Calculated properties

compound	symmetry	theory	result
ScGaTeO$_{6}$	P$\bar{3}$1c, No. 163	r²SCAN shifted to the HSE06 gap	direct optical absorption onset E$_{onset}$ at 1 μm⁻¹ 5.39 eV; calculated absorption onset energy minus bandgap 0.13 eV; direct optical absorption onset E$_{onset}$ at 10 μm⁻¹ 5.76 eV; optical absorption coefficient for vertical transitions at a wavelength of 589 nm 0.00 per μm; maximum theoretical PV efficiency for a 0.5-micrometer-thick absorber (direct absorption only) 0.0 %
BaCuAsS$_{4}$	I$\bar{4}$, No. 82	r²SCAN+rVV10 shifted to the HSE06 gap	calculated absorption onset energy minus bandgap 0.05 eV; direct optical absorption onset E$_{onset}$ at 10 μm⁻¹ 2.41 eV; optical absorption coefficient for vertical transitions at a wavelength of 589 nm 0.76 per μm; maximum theoretical PV efficiency for a 0.5-micrometer-thick absorber (direct absorption only) 19.3 %